| formula | symmetry | case | functional | remark | result |
|---|---|---|---|---|---|
| reduced-density amorphous InGaZnO4 (ρ = 4.75 g cm⁻³) | - | Ga atom (bonded to 5 O; 3.50 Å from the defect) at interstitial H (charge -1; as H on metal; nearest metals Zn at 1.6 Å, In at 2.1 Å, Zn at 2.1 Å, Ga at 3.0 Å and In at 3.2 Å) | r2SCAN | not checked against measurements; a learned potential made the glass; usually not the lowest form at this charge; without the cell's charged background, about 0.2 eV higher per unit of positive charge; with the core hole its sign may differ | Ga 1s BE shift (initial state only) vs. mean Ga BE of the defect-free film 0.02 eV; initial-state Ga 1s core-level shift (CLS) from the same atom's binding energy in the pristine structure -0.31 eV |
| NiCl2 surface with (10-14) orientation | - | reaction Ni(CO)* + 2 Cl* → Ni vacancy + NiCl2(CO)(g) at a top Ni atom (originally bonded to 5 Cl), in-plane supercell area: 1.44 nm2 | rev-vdW-DF2//r²SCAN+rVV10 | not checked against measurements; another spin state is close in energy | desorption energy of the volatile etch product 2.67 eV |
| silicon (Si) | - | As–In defect pair (As_Si–In_Si), charge 0, atom: Si with 3 Si at 2.34 to 2.37 Å and 1 As at 2.39 Å, 2.4 Å from the defect | PBEsol ΔSCF on r²SCAN geometries | such values missed their lab check; one k-point can split like atoms by about 0.3 eV; the frozen core may make Si's shifts 10 to 20% too large | Si 2p BE shift vs. pristine crystal 0.40 eV |
| Al-terminated θ-CuAl2(001) under a thin melt-quenched Al2O3 layer | - | layer atom density 49 per nm², sample mean (N = 2), simulation cell area 144 Å² | r2SCAN | not checked against measurements; a learned potential made the layer | k∥-conserving fraction of electron reflection 0.57; electron band-switching probability on reflection 0.41 |
| amorphous 2:2:1 indium-gallium-zinc oxide | - | O atom (bonded to 2 In, 1 Ga and 1 Zn; 3.28 Å from the defect) at interstitial H (charge -1; as a hydroxyl; nearest metals Ga at 2.3 Å, In at 2.5 Å, In at 2.7 Å, In at 2.9 Å and Zn at 3.2 Å) | r2SCAN | such values missed their lab check; a learned potential made the glass; metals trap two of the electrons, and in HSE06 such forms are almost never as stable as charge +1 | C_Q(¹⁷O) 3.57 MHz; EFG asymmetry parameter η 0.81 |
| tungsten (W) | Im-3m | substitutional Co atom | optB86b-vdW on r²SCAN geometries | not checked against measurements | Co defect formation energy (reference: elemental bulk Co) 1.08 eV |
| Mo | Im-3m | interstitial F at the 1/2⟨111⟩ edge dislocation, Burgers vector 1/2⟨111⟩, line along ⟨112⟩, glide plane (110), one defect per 7.7 Å of line | r²SCAN on PBEsol geometries | this method missed its lab check in other metals | defect–dislocation binding energy, positive for attraction 2.95 eV |
| isolated neutral Li–Ar diatomic system | - | head-on approach along the lowest potential curve found, at the stated c.m. energy | scalar-relativistic MP2 | not checked against measurements | distance of closest approach r0 at E = 1000 eV 0.2378 Å; distance of closest approach r0 at E = 3000 eV 0.1243 Å |
| one Cr atom on substrate-free monolayer 1H-WS2 with a W-centred vacancy including three of its first-shell S atoms (cut from the top face) | - | - | HSE06+rVV10 on r²SCAN+rVV10 geometries | not checked against measurements; leaving the opening costs more | penetration barrier from above, relative to the landing site 0.13 eV; energy barrier for penetration through the sheet from below, measured from the landing site 0.06 eV |
| Si dangling-bond defect of the Si_2O≡Si type near the interface of SiO2 on Si(001) | - | 1.2 Å into the Si from interface 1, total charge 0, reaction: Si• + NH3 → Si-NH2 + H | r2SCAN | one path at one site in one model; the released atom ends up bonded, not free; an end point may not be fully relaxed; more than one step, with one saddle converged; not checked against measurements | apparent activation energy relative to the separated neutral dangling bond and gas-phase NH3 0.29 eV |
| the reaction CNH2* → NH2* + C* on Si-terminated hexagonal MoSi2(10-11) | - | - | r²SCAN+rVV10//rev-vdW-DF2 | not checked against measurements | ΔE of reaction with adsorbates at infinite separation -1.25 eV |
| gaseous YCl3(SMe2)⁺ | - | doublet, cation of: trichloro(dimethyl sulfide)yttrium | ωB97X-D3(BJ) | - | min. Y-Cl distance (centre to ligand) 2.407 Å; longest Y–Cl distance from the central atom to a ligand 2.508 Å; Y–S distance 2.967 Å; smallest ∠(Cl–Y–Cl) 108 deg; largest Cl–Y–Cl bond angle 119 deg; narrowest Cl–Y–S angle 60 deg |